Computed values

## a-InGaZnO₄, O atom (of a hydroxyl; neighbours Zn at 2.01 Å (which has 4 O), Zn at 2.02 Å (5 O), In at 2.17 Å (6 O); H at 1.002 Å; 1.0 Å from the defect) at an O vacancy holding two H (charge +2; as one H on metal and a hydroxyl; the missing O was bonded to 1 In, 1 Ga and 1 Zn; nearest metals Ga at 1.8 Å, In at 2.4 Å, Zn at 2.5 Å, Zn at 3.0 Å and Ga at 3.6 Å)
r²SCAN results
remark: not checked against measurements; a learned potential made the glass; without the cell's charged background, about 0.2 eV higher per unit of positive charge; with the core hole its sign may differ
initial-state ΔBE(O 1s) vs. the O mean in the defect-free film: 0.55 eV
initial-state O 1s core-level binding energy shift relative to the same atom in the defect-free structure: 1.01 eV